{"formula": "CsEuZnSe3 (cesium europium zinc selenide)", "sg": "No. 63", "xc": "r²SCAN+rVV10", "occupied Zn 3d band centre relative to E_F [eV]": -6.40, "number of electrons in occupied 4p states per Se atom": 4.8, "occupied Se 4p band centre relative to E_F [eV]": -1.69}
{"formula": "Sc2TaCo3", "sg": "Cmmm", "xc": "r2SCAN meta-GGA", "unscreened plasma frequency [eV]": 3.60, "square root of the mean-square Fermi velocity [×10⁵ m/s]": 4.82, "figure of merit ρ_0λ [×10⁻¹⁶ Ω m²]": 19.2, "plasma frequency along the direction where it is lowest [eV]": 2.80, "max. plasma freq. [eV]": 4.20, "ρλ product along the best axis [×10⁻¹⁶ Ω m²]": 15.2}
{"formula": "Nb3Ru4Ge", "sg": "R-3m", "xc": "r2SCAN meta-GGA", "absorption cross section per unit volume of a small sphere in water from 400 to 700 nm [μm²/μm³]": 7.3, "absorption cross section per unit volume of a small sphere in water from 700 to 1350 nm [μm²/μm³]": 3.2}
{"formula": "CHCuN7", "sg": "No. 19", "xc": "r²SCAN+rVV10", "shortest C–H distance [Å]": 1.08, "d_NN(N–N) [Å]": 1.14, "shortest C–N distance [Å]": 1.33, "shortest Cu–N distance [Å]": 1.96}